{"formula": "H interstitial near the Si3N4/GaN(1-100) interface", "case": "0.0 Å into the GaN from interface 2, bonded to 1 N at charge +1, bonded to 1 Si at charge -1, Fermi level at the VBM of GaN, against H2 molecules", "xc": "r2SCAN meta-GGA", "remark": "one site in one model; its depth differs with its charge; not checked against measurements", "formation energy (charge +1) [eV]": -2.08, "formation energy (charge -1) [eV]": 3.64}
{"formula": "O interstitial in amorphous In-Ga-O (In:Ga = 2:1)", "case": "site whose q = 0 relaxed structure is a peroxide, cation distances 2.07 Å (Ga), 2.31 Å (In) and 2.55 Å (In) for one O, 2.14 and 2.19 Å (both In) for the other, n-type limit with E_F at the CBM, ½O2 reservoir", "xc": "HSE06 hybrid DFT", "remark": "a learned potential made the glass; not checked against measurements, and a related check on crystals missed; one site in one model", "formation energy (charge -2) [eV]": -0.68}
{"formula": "O interstitial near the amorphous Al2O3/amorphous In3GaZn2O8 interface", "case": "6.2 Å into the amorphous In3GaZn2O8 from interface 2, bonded to 1 In + 2 O at charge +2, bonded to 2 In + 1 Zn at charge -2, Fermi level at the VBM of amorphous In3GaZn2O8, against O2 molecules", "xc": "HSE06 hybrid DFT", "remark": "one site in one model; not converged with the cell's size; not checked against measurements", "formation energy (charge +2) [eV]": -1.55}
{"formula": "CN adsorbed on Ni-terminated δ-Ni2Si(100) (axes b < a < c) precovered with 8.6 SiCl per nm²", "case": "surface cell area 1.05 nm²", "xc": "r²SCAN+rVV10//rev-vdW-DF2", "remark": "the same calculation in rev-vdW-DF2 missed its lab check on clean surfaces; the layer has a lower arrangement that the search missed", "formation energy (against CH4(g), NH3(g) and H2(g)) [eV]": 4.01, "change in adsorption energy from the clean surface (positive if weaker) [eV]": 1.89}
{"formula": "atomic H adsorbed on Ru/Si-terminated CsCl-type RuSi(110) precovered with 14.4 H per nm²", "case": "surface cell area 0.97 nm²", "xc": "r²SCAN+rVV10//rev-vdW-DF2", "remark": "the same calculation in rev-vdW-DF2 missed its lab check on clean surfaces", "formation energy (against H2(g)) [eV]": -0.17, "change in adsorption energy from the clean surface (positive if weaker) [eV]": 0.11}
{"formula": "TiCpCl adsorbed on Si/Ti-terminated C54-TiSi2(131) (axes a < b < c)", "xc": "RPBE//rev-vdW-DF2", "remark": "the same calculation in rev-vdW-DF2 missed its lab check", "formation energy (against Ti(s), CH4(g), HCl(g) and H2(g)) [eV]": 2.48}
{"formula": "CH3CHI* on Ru(0001) at an acac precoverage of 2.5 nm⁻²", "case": "1.59 nm² cell, acac: acetylacetonate", "xc": "r²SCAN+rVV10//rev-vdW-DF2", "remark": "the same calculation in rev-vdW-DF2 missed its lab check on clean surfaces", "formation energy (against CH4(g), HI(g) and H2(g)) [eV]": 1.25}
{"formula": "H interstitial near the amorphous HfO2/amorphous In2O3 interface", "case": "0.9 Å from interface 1 in a-In2O3, bonded to 1 O for q = +1 and to 1 In for q = -1, E_F at the VBM of a-In2O3, relative to H2 molecules", "xc": "HSE06 hybrid DFT", "remark": "one site in one model; not checked against measurements", "formation energy (charge +1) [eV]": -3.50}
{"formula": "adsorbed O atom on O-precovered Rh(111), precoverage 9.9 × 10¹⁴ cm⁻²", "case": "surface cell area 1.01 nm²", "xc": "optB88-vdW//rev-vdW-DF2", "remark": "the same calculation in rev-vdW-DF2 missed its lab check on clean surfaces; the layer rearranges into a higher form than its reference, and a lower one may exist; the search may have missed a lower arrangement of the layer", "formation energy (against H2O(g) and H2(g)) [eV]": 1.39, "change in adsorption energy from the clean surface (positive if weaker) [eV]": 1.24}
{"formula": "O vacancy in the vicinity of the a-HfO2/a-La2O3 interface", "case": "3.5 Å inside amorphous La2O3 from interface 1, site with 4 bonds to La, E_F set at E_V of amorphous La2O3, exchange with O2 molecules", "xc": "HSE06 hybrid DFT", "remark": "one site in one model; includes a wider rearrangement of the stack; not converged with the cell's size; not checked against measurements", "formation energy (charge +1) [eV]": 1.90, "formation energy (charge 0) [eV]": 5.85, "formation energy (charge -1) [eV]": 10.44}
{"formula": "SiFCH3 on the mixed cobalt/silicon-terminated CoSi2 (110) surface", "xc": "r²SCAN+rVV10//rev-vdW-DF2", "remark": "the same calculation in rev-vdW-DF2 missed its lab check", "formation energy (against CH4(g), SiH4(g), HF(g) and H2(g)) [eV]": -1.87}
{"formula": "H interstitial in amorphous In-Si-O (In:Si = 14:1)", "case": "averaged across sites, E_F at the CBM, relative to half the H2 energy", "xc": "DD-PBE0", "remark": "a learned potential made the glass; not checked against measurements; some of its traps are shallow in r2SCAN, and may ionise in a larger cell", "formation energy (charge -1) [eV]": 0.88}